Computed values

AgRuTi₄ [P4/mmm, #123] by HSE06 (remark: doubtful: it includes the strain energy of another functional's geometry) → formation energy -0.34 eV per atom
BiSn₂Au₃ [P2₁/m, #11], (010)-oriented surface, 6.3 Å thin film by r2SCAN → surface energy 0.58 J/m²
PdMnTe [R3m, #160] by PBEsol → density of states within about 0.4 eV of the Fermi level 0.307 states/eV per atom, largest spin moment on one atom 4.179 μB
Sc2SbS [R3m], (11-20) surface, 7.4 Å film by mBEEF (remark: doubtful: it includes the strain energy of another functional's geometry) → surface energy 0.90 J/m²
Ti5TaN6 [C2/m], neutral He interstitial, 36-atom cell, from the pure elements by HSE06 (remark: doubtful: it includes the strain energy of another functional's geometry) → formation energy 4.99 eV
Al₄GaInN₂P₄ [Cm, #8] by TPSS (remark: doubtful: it includes the strain energy of another functional's geometry) → energy of mixing from InAl2NP2 and GaAl2NP2 in the Imm2 structure 0.571 meV/atom
GaRhHfMg [F4̄3m, #216] by BEEF-vdW → density of states within about 0.4 eV of the Fermi level 0.477 states/eV per atom
AlGa₃Au₄La₂ [C222, #21], Pd_Au (site 2 of 3), site fraction 1/12 by r2SCAN → density of states within about 0.4 eV of the Fermi level 0.484 states/eV per atom